{"formula": "NbSi2", "sg": "P6222", "case": "Pt on Nb's site", "xc": "RPBE", "remark": "not checked against measurements", "relative formation energy of Pt (most stable site = 0) under extreme Nb-rich conditions, at which a native defect forms at no energy cost [eV]": 2.87, "relative formation energy of Pt (most stable site = 0) under extreme Si-rich conditions, at which a native defect forms at no energy cost [eV]": 0.00, "formation energy relative to the most stable Pt site, at the midpoint of the chemical potential range [eV]": 0.00}
{"formula": "Ni2Si", "sg": "Pnma", "case": "Pt on Si's site", "xc": "PBEsol", "remark": "not checked against measurements", "relative formation energy of Pt (most stable site = 0) under extreme Ni-rich conditions, at which a native defect forms at no energy cost [eV]": 0.17, "relative formation energy of Pt (most stable site = 0) under extreme Si-rich conditions, at which a native defect forms at no energy cost [eV]": 3.44, "formation energy relative to the most stable Pt site, at the midpoint of the chemical potential range [eV]": 1.81}